First-principles data

* Al₄Au₃PdSr₂ (P4̄m2): r²SCAN main component V_zz of the EFG tensor at Sr 1.52 ×10²¹ V/m², η_Q(Sr) 0.55, size of the Sr NMR quadrupolar coupling C_Q 11.2 MHz, highest nuclear quadrupole resonance frequency of strontium 1.82 MHz, main component V_zz of the EFG tensor at Pd 7.83 ×10²¹ V/m², η_Q(Pd) 0.00
* PbRbSb (P6₃mc): r2SCAN+rVV10 main component V_zz of the EFG tensor at Rb -1.89 ×10²¹ V/m², η_Q(Rb) 0.00, size of the Rb NMR quadrupolar coupling C_Q 6.09 MHz, highest nuclear quadrupole resonance frequency of rubidium 3.04 MHz, main component V_zz of the EFG tensor at Pb -19.3 ×10²¹ V/m², η_Q(Pb) 0.00
* rubidium carbonate (P2₁/c): r²SCAN main component V_zz of the EFG tensor at C 3.06 ×10²¹ V/m², η_Q(C) 0.03
* CaRhZn4 (F-43m): r²SCAN main component V_zz of the EFG tensor at Ca 0.00 ×10²¹ V/m², main component V_zz of the EFG tensor at Rh 0.00 ×10²¹ V/m², main component V_zz of the EFG tensor at Zn -0.96 ×10²¹ V/m², η_Q(Zn) 0.00, size of the Zn NMR quadrupolar coupling C_Q 2.83 MHz, highest nuclear quadrupole resonance frequency of zinc 0.850 MHz
* Tl₅PS₄Br₂ (Amm2): r2SCAN+rVV10 main component V_zz of the EFG tensor at P -0.56 ×10²¹ V/m², η_Q(P) 0.41, main component V_zz of the EFG tensor at Br -6.75 ×10²¹ V/m², η_Q(Br) 0.09, size of the Br NMR quadrupolar coupling C_Q 50.4 MHz, highest nuclear quadrupole resonance frequency of bromine 25.2 MHz
* SrCl₂·2H₂O (C2/c): r2SCAN+rVV10 main component V_zz of the EFG tensor at Sr 4.21 ×10²¹ V/m², η_Q(Sr) 0.28, size of the Sr NMR quadrupolar coupling C_Q 31.1 MHz, highest nuclear quadrupole resonance frequency of strontium 5.15 MHz, main component V_zz of the EFG tensor at O -12.8 ×10²¹ V/m², η_Q(O) 0.87
* EuCs₂F₆ (P3̄m1): r²SCAN main component V_zz of the EFG tensor at Cs -3.47 ×10²¹ V/m², η_Q(Cs) 0.02, size of the Cs NMR quadrupolar coupling C_Q 0.288 MHz, highest nuclear quadrupole resonance frequency of cesium 0.062 MHz, main component V_zz of the EFG tensor at F 8.83 ×10²¹ V/m², η_Q(F) 0.02
* Zn₆Mg₂Sc (P6/mmm): r²SCAN main component V_zz of the EFG tensor at Sc -0.30 ×10²¹ V/m², η_Q(Sc) 0.00, size of the Sc NMR quadrupolar coupling C_Q 1.57 MHz, highest nuclear quadrupole resonance frequency of scandium 0.337 MHz, main component V_zz of the EFG tensor at Mg -0.29 ×10²¹ V/m², η_Q(Mg) 0.00